Calculated properties

With r²SCAN, we obtain for Ti3O5(SeO3) (P1, triclinic) a 3d orbital population per Ti atom (occupied states) of 2.0, a band center ε_3d − E_VBM of occupied Ti states of -3.09 eV, a 4p orbital population per Se atom (occupied states) of 2.1, a band center ε_4p − E_VBM of occupied Se states of -4.72 eV, a 2p orbital population per O atom (occupied states) of 4.8 and a band center ε_2p − E_VBM of occupied O states of -2.39 eV.
With r²SCAN, we obtain for V4W (R-3m, rhombohedral) a ρλ along the worst axis of 9.53 ×10⁻¹⁶ Ω m².
Calculations on Na2PaSb2Se6 (C2/m, monoclinic) with r2SCAN+rVV10 yield a formation energy relative to the convex hull of 45 meV per atom, a cohesive energy (E_coh) of 3.78 eV per atom, a mass density of 5.39 g/cc and a formation energy with SOC of -0.958 eV per atom.
Calculations on MgTaB4 (Immm, orthorhombic) with r²SCAN yield a magnitude of CQ(Ta) of 574 MHz, a position of the highest-frequency peak in the tantalum NQR spectrum of 123 MHz, an EFG tensor eigenvalue Vzz for B of 0.77 ×10²¹ V/m², a quadrupole asymmetry parameter for boron of 0.31, a magnitude of CQ(B) of 0.753 MHz and a position of the highest-frequency peak in the boron NQR spectrum of 0.383 MHz.
With r2SCAN+rVV10, we obtain for CsNaSeCl6 (P312, trigonal) a density-of-states mass of conduction electrons of 7.2 m_0, a NC (300 K) of 4.8e+20 per cm³, an energy separation to the next conduction band of 0.00 eV, a hole effective mass mh* of 14 m_0, a hole DOS mass mdh of 14 m_0 and an effective density of states in the valence band at 300 K of 1.3e+21 per cm³.
Calculations on KAs4O6(N3) (P6/mmm) with r²SCAN yield a ΔE(VB1–VB2) of 0.41 eV.
With r2SCAN shifted to the HSE06 gap, we obtain for Rb6Te2O9 (C2/c, monoclinic) a n(0) of 1.66, an ion-clamped dielectric constant of 2.75, a n at 589 nm of 1.68, a zero-frequency electronic birefringence Δn(0) of 0.017, a Δn(589 nm) of 0.019 and a constringence of 34.
Calculations on CaIn2P2 (P63/mmc) with r²SCAN yield a shear modulus G of 39.7 GPa, a Young's modulus of 97.6 GPa, a lateral contraction ratio ν of 0.23, a mass density of 4.44 g/cc, a bulk modulus under hydrostatic loading of 60.1 GPa and an A^U of 0.06.